Computed values

[harmonic transition-state theory on RPBE//rev-vdW-DF2] the reaction Mo(CH2CHCHCH2)3* → Mo(CH2CHCHCH2)2(CH2CHCHCH)* + H* on Mo(110) precovered with 1.7 CH2CHCHCH2 per nm², 1.75 nm² cell (remark: may be too fast, as any rise to the separated fragments isn't counted): log10 k_fwd (s⁻¹) at 200 °C = 11.9, log10 k_fwd (s⁻¹) at 300 °C = 12.2, log10 k_fwd (s⁻¹) at 400 °C = 12.3